According to rev-vdW-DF2, CH3N adsorbed on Ru(10-15) has a net charge of the adsorbed species by Bader analysis of -0.57 e, a work function change upon adsorption at one adsorbate per 1.35 nm² of -0.28 eV and a maximum harmonic vibrational wavenumber of the adsorbate of 2984 cm-1.
According to PBE0-D3(BJ)//ωB97X-D3(BJ), the gas-phase DEA reaction CF₂ICF₂I + e⁻ → CF₂ICF₂ + I⁻ (parent molecule: tetrafluoro-1,2-diiodoethane) (remark: not checked against measurements) has a 0 K thermochemical threshold energy of -0.91 eV.